DFT results

Task: estimate the DFT-r2SCAN result for an H atom (neighbours Zn at 1.69 Å (which has 4 O), Zn at 1.80 Å (4 O); nearest O at 2.32 and 2.52 Å) at interstitial H (charge 0; as H on metal; nearest metals Zn at 1.7 Å, Zn at 1.8 Å, Zn at 2.9 Å, In at 3.1 Å and Zn at 3.2 Å) in a-In-Zn-O (cation ratio In:Zn = 1:2) (remark: a learned potential made the glass; this form is never the stable one in HSE06).
Answer: s-projected atomic spin population (PAW sphere) 0.131 electrons